{"compound": "Mo6PtIr", "space_group": "Pm-3", "method": "PBEsol+DMFT", "largest paramagnetic-state d-shell local moment at long times [μ_B]": 0.117, "maximum short-time (τ = 0) d-shell moment [μ_B]": 1.770, "m*/m_band": 1.123}
{"compound": "Li3TaSe4", "space_group": "P-43m", "method": "r2SCAN", "formation energy per atom [eV atom⁻¹]": -1.20}